Calculated properties

Task: estimate the WC result for NiAuAg3In (#187) (lattice parameters set to NiAuCu3In values).
Answer: density of states within about 0.2 eV of the Fermi energy 0.332 states/eV per atom

Task: estimate the optB88-vdW result for MnRhP (#189).
Answer: density of states within about 0.2 eV of the Fermi energy 0.450 states/eV per atom, spin polarisation near the Fermi level -61.77 % and largest single-site spin moment (m_max) 3.137 μ_B

Q: What does PBEsol give for NpOSe (#129) (+2.4% uniaxial deformation along [100]) (remark: doubtful)?
A: The density of states within about 0.2 eV of the Fermi energy is 2.018 states/eV per atom and the spin polarisation near the Fermi level is 99.57 %.

Q: What does LDA give for IrPtNiSi3 (#25)?
A: The density of states within about 0.2 eV of the Fermi energy is 0.417 states/eV per atom.

Q: What does PBEsol give for Y2Ni3MnGe4 (#115) (-2.4% equibiaxial strain in (001), other strain components zero)?
A: The density of states within about 0.2 eV of the Fermi energy is 0.539 states/eV per atom, the largest single-site spin moment (m_max) is 2.008 μ_B and the direction-averaged in-plane stress σip (positive for tension) is -6.857 GPa.

Task: estimate the LDA result for CoSnO3 (#148) (-3% uniaxial deformation along [0001]).
Answer: density of states within about 0.2 eV of the Fermi energy 0.904 states/eV per atom, spin polarisation near the Fermi level -99.71 % and largest single-site spin moment (m_max) 2.540 μ_B

Q: What does r2SCAN give for Ge7Si2C (#160) (P = 6 GPa)?
A: The density of states within about 0.2 eV of the Fermi energy is 0.077 states/eV per atom.

Task: estimate the r2SCAN result for Ti2Nb5 (R-3m).
Answer: density of states within about 0.2 eV of the Fermi energy 1.608 states/eV per atom

Q: What does GAM give for La2Mn3ZnSi4 (#115) (moments aligned ferromagnetically)?
A: The density of states within about 0.2 eV of the Fermi energy is 0.705 states/eV per atom, the spin polarisation near the Fermi level is -26.16 % and the largest single-site spin moment (m_max) is 3.467 μ_B.

Task: estimate the rMS-RPBEl result for CrNi4 (#87).
Answer: density of states within about 0.2 eV of the Fermi energy 1.209 states/eV per atom

Task: estimate the r2SCAN result for Cr2Ni2AgAu3 (#69).
Answer: density of states within about 0.2 eV of the Fermi energy 0.688 states/eV per atom, spin polarisation near the Fermi level 50.81 %, polycrystalline shear modulus in the Voigt-Reuss-Hill approximation 45.74 GPa, Young's modulus E in the Hill approximation 124.1 GPa, largest single-site spin moment (m_max) 3.736 μ_B and Poisson's ratio νH in the Hill approximation 0.357

Q: What does r2SCAN give for Hg3Sn2Se5 (#139) (lattice parameters set to Pb3Sn2Se5 values)?
A: The density of states within about 0.2 eV of the Fermi energy is 0.280 states/eV per atom.

Q: What does PBEsol give for Hf5Pd (#65) (-0.5% uniaxial deformation along [100])?
A: The density of states within about 0.2 eV of the Fermi energy is 1.161 states/eV per atom, the total energy per atom referenced to zero strain is 0.139 meV per atom and the uniaxial tensile stress (negative in compression) is -0.397 GPa.

Task: estimate the r2SCAN result for TiMoAs2 (#26) (+1% uniaxial deformation along [001]).
Answer: density of states within about 0.2 eV of the Fermi energy 0.416 states/eV per atom, total energy per atom referenced to zero strain 0.751 meV per atom and uniaxial tensile stress (negative in compression) 1.512 GPa

Q: What does rSCAN give for ZnGeTe (#156)?
A: The density of states within about 0.2 eV of the Fermi energy is 0.347 states/eV per atom and the mean Fermi velocity ⟨vF⟩ is 8.087 10⁵ m/s.

Q: What does PBEsol give for ScSi2 (Cmcm)?
A: The density of states within about 0.2 eV of the Fermi energy is 0.363 states/eV per atom, the polycrystalline shear modulus in the Voigt-Reuss-Hill approximation is 81.56 GPa, the Young's modulus E in the Hill approximation is 192.6 GPa, the Poisson's ratio νH in the Hill approximation is 0.181, the longitudinal wave speed cL in a polycrystal is 7.787 km s⁻¹ and the transverse elastic wave velocity in the polycrystal is 4.862 km s⁻¹.

Q: What does PBEsol give for CrFe5Tl2 (I4/mmm)?
A: The density of states within about 0.2 eV of the Fermi energy is 0.793 states/eV per atom, the spin polarisation near the Fermi level is 6.38 %, the polycrystalline shear modulus in the Voigt-Reuss-Hill approximation is 54.26 GPa, the Young's modulus E in the Hill approximation is 143.2 GPa, the C11 is 234.3 GPa and the C12 is 52.61 GPa.

Q: What does LDA give for TiAl2 (#65) (P = 3 GPa)?
A: The density of states within about 0.2 eV of the Fermi energy is 0.439 states/eV per atom.

Task: estimate the v2-sregTM result for In2AsSb (#129) (starting from the Pmmn structure) (remark: doubtful).
Answer: density of states within about 0.2 eV of the Fermi energy 0.335 states/eV per atom

Task: estimate the r2SCAN result for MgHf3N4 (I4/mmm) (+2.25% uniaxial strain along [001]).
Answer: density of states within about 0.2 eV of the Fermi energy 0.188 states/eV per atom and uniaxial tensile stress (negative in compression) 9.574 GPa

Task: estimate the HSE06 result for Cu2AuTe6 (#162) (lattice parameters set to Pd2AuTe6 values).
Answer: density of states within about 0.2 eV of the Fermi energy 0.439 states/eV per atom

Q: What does HSE06 give for Pb2SnSiAs4 (#121)?
A: The density of states within about 0.2 eV of the Fermi energy is 0.240 states/eV per atom.

Task: estimate the PBEsol result for Y2N (#186).
Answer: density of states within about 0.2 eV of the Fermi energy 1.033 states/eV per atom

Q: What does r2SCAN give for AgCuAu3Sn3 (#156) ((10-10) in-plane biaxial strain of -3%)?
A: The density of states within about 0.2 eV of the Fermi energy is 0.384 states/eV per atom and the direction-averaged in-plane stress σip (positive for tension) is -2.047 GPa.